Computed values

formula  system  method  remark  formation energy of substitutional Nb on the Si site (referenced to the elemental solids) [eV]  energy of the impurity at this site relative to the same kind of site 5.4 Å deep (negative means more stable here) [eV]
Nb substituting for one Si atom in the first atomic plane of the Si-terminated (021) surface of TiSi2 in the C49 structure  axes a < c < b  r²SCAN+rVV10 on rescaled rev-vdW-DF2 geometries  the same calculation in rev-vdW-DF2 missed its lab check on pure metals; the real surface would probably be partly covered by its own adatoms; metastable, as the impurity lies lower away from the site  1.42  0.21